First-principles data

hydroxylated (101) face of α-cristobalite SiO2 with 4.9 OH nm⁻² present as single silanols, band of the O-H stretch of OH bonded to Hf (the 2nd highest in wavenumber of 3 such; one mode per cell) at the reacting site before the step Hf-O-H* + SiMe3(NMe2) → Hf-O-SiMe3* + HNMe2 (earlier: HfCl4 binds at O-H and loses Cl as HCl, then H2O replaces the grafted group's Cl with OH, releasing HCl (three times)), simulation cell of 1.6 nm² by PBEsol (remark: such values missed their lab check in r2SCAN+rVV10) => vibrational frequency in the harmonic approximation 3752 cm-1